hexagonal HfPdIn (P-62m)
functional: r2SCAN
mean Bader atomic volume of hafnium: 15.2 Å^3
mean Bader atomic volume of palladium: 22.1 Å^3
mean Bader atomic volume of indium: 19.9 Å^3

orthorhombic K2PtTe2 (Immm)
functional: r²SCAN+rVV10
mean Bader atomic volume of potassium: 23.3 Å^3
mean Bader atomic volume of platinum: 28.9 Å^3
mean Bader atomic volume of tellurium: 46.0 Å^3

tetragonal ZrPTe (P4/nmm)
functional: r²SCAN+rVV10
mean Bader atomic volume of zirconium: 14.0 Å^3
mean Bader atomic volume of phosphorus: 18.2 Å^3
mean Bader atomic volume of tellurium: 36.2 Å^3

Bi3GeS6 (Cmc21)
functional: r²SCAN+rVV10
mean Bader atomic volume of bismuth: 23.3 Å^3
mean Bader atomic volume of germanium: 14.1 Å^3
mean Bader atomic volume of sulfur: 27.7 Å^3

orthorhombic V3Ni4Pt4 (Immm)
functional: r2SCAN
mean Bader atomic volume of vanadium: 9.2 Å^3
mean Bader atomic volume of nickel: 11.1 Å^3
mean Bader atomic volume of platinum: 17.5 Å^3

monoclinic MgCr2Pd8 (C2/m)
functional: r2SCAN
mean Bader atomic volume of magnesium: 5.4 Å^3
mean Bader atomic volume of chromium: 10.8 Å^3
mean Bader atomic volume of palladium: 17.1 Å^3

Pb2NpO5 (Immm)
functional: r²SCAN+U
mean Bader atomic volume of lead: 22.2 Å^3
mean Bader atomic volume of neptunium: 14.1 Å^3
mean Bader atomic volume of oxygen: 14.6 Å^3

rhombohedral RaSrBiAt (R3m)
functional: r²SCAN+rVV10
mean Bader atomic volume of radium: 36.8 Å^3
mean Bader atomic volume of strontium: 23.1 Å^3
mean Bader atomic volume of bismuth: 63.0 Å^3
mean Bader atomic volume of astatine: 63.3 Å^3

monoclinic Ti2Cr4Ga3C3 (C2/c)
functional: r2SCAN
mean Bader atomic volume of titanium: 9.4 Å^3
mean Bader atomic volume of chromium: 9.8 Å^3
mean Bader atomic volume of gallium: 18.0 Å^3
mean Bader atomic volume of carbon: 10.6 Å^3

FeB-type NdPt
functional: r2SCAN
mean Bader atomic volume of neodymium: 19.8 Å^3
mean Bader atomic volume of platinum: 28.3 Å^3

Ga2Te2Se (Cc)
functional: r²SCAN+rVV10
mean Bader atomic volume of gallium: 17.0 Å^3
mean Bader atomic volume of tellurium: 39.0 Å^3
mean Bader atomic volume of selenium: 35.5 Å^3

tetragonal PdSb2O4 (P4/ncc)
functional: r2SCAN
mean Bader atomic volume of palladium: 14.2 Å^3
mean Bader atomic volume of antimony: 21.8 Å^3
mean Bader atomic volume of oxygen: 12.9 Å^3